When In4GaPSb4 (Cm) is calculated with PET-MAD-S 1.6+D3(BJ) (machine-learned potential), the average volume per atom is 31.2 Å^3/atom.
We ran WC on wurtzite GaAs (P63mc) and found that its calculated direct band gap is 0.346 eV. When GaAs (F-43m) is measured, the band gap is 1.4 eV (300 K).
We ran PBE on monoclinic WTa3C2N2 (Cm) and found that its average volume per atom is 11.0 Å^3/atom.
We ran optB88-vdW on trigonal Sn6C5Ge (P3m1) and found that its E_form is 0.88 eV per atom.
When TaNbO5 (P2/m) is calculated with HSE06@PBE, the calculated direct band gap is 4.021 eV.
When trigonal SnVSr2S6 (P-3m1) (1.5 GPa) is calculated with PBEsol, the unit-cell edge length a is 6.507 Å, the cell length c is 5.795 Å, the calculated density is 4.199 g/cc, the ⟨dNN⟩ is 2.582 Å, the shortest center-to-vertex distance in the Sr coordination polyhedron is 3.255 Å and the longest Sr–neighbour distance in the first coordination sphere is 3.326 Å.
When VOF (P21/c) is calculated with PBEsol, the average volume per atom is 10.0 Å^3/atom.
We ran PBE on cubic SnSr3O (Pm-3m) (fixed Ca3SnO cell) and found that its ⟨dNN⟩ is 2.622 Å and its mean Sr-site bond distance (CN = 2) is 2.421 Å.